With PW91+U, we obtain for a CdZnSe2(11-20) slab (P3m1) (6.1 Å thick layer) (remark: doubtful: it includes the strain energy of another functional's geometry) a surface energy of 0.2 J/m2.